[PBE+U] CoNaO7P2 (space group C2): volume = 11.2 Å³ per atom